First-principles data

bare Cu(111) versus amorphous SiO2 with 4.1 Si-CH3 per nm², initial uptake of methoxo(methyl)bis(methylcyclopentadienyl)hafnium with no inhibitor, precursor at 10 Pa by transition-state theory on rev-vdW-DF2//r2SCAN+rVV10 (no better than guessing on published processes) (remark: this method missed its lab check on sticking probabilities; first steps on ideal surfaces, not a film's selectivity; one patch of a glass that a learned potential made; the limits are for a further step that takes 1 s or no time; the slab may have a lower form; this approach missed its lab check on selectivity; uptake on Cu(111) may be too high; uptake on methylated SiO2 may be too low) => lower limit of log10 of the uptake rate on Cu(111) over that on methylated SiO2 (150 °C) 14.2, lower limit of log10 of the uptake rate on Cu(111) over that on methylated SiO2 (250 °C) 11.6, lower limit of log10 of the uptake rate on Cu(111) over that on methylated SiO2 (350 °C) 9.8, upper limit of log10 of the uptake rate on Cu(111) over that on methylated SiO2 (150 °C) 22.5, upper limit of log10 of the uptake rate on Cu(111) over that on methylated SiO2 (250 °C) 18.3, upper limit of log10 of the uptake rate on Cu(111) over that on methylated SiO2 (350 °C) 15.5